Calculated properties

With rev-vdW-DF2, we obtain for MoF$_{6}$ on the Mo/Si-terminated (110) surface of tetragonal MoSi$_{2}$ a minimum adsorbate–surface F–Mo distance of 2.18 angstrom, a minimum adsorbate–surface F–Si distance of 1.84 angstrom and a longest intra-adsorbate Mo-F bond length of 2.15 angstrom.
Calculations on HF adsorbed on Mo(110) with rev-vdW-DF2 yield a minimum adsorbate–surface F–Mo distance of 2.44 angstrom and a length of the F–H bond in the adsorbed state of 0.97 angstrom.